DFT-HSE06 run on BeSrSbH [#156], (11-20) slab, 16.8 Å film finished: electron affinity = 2.86 eV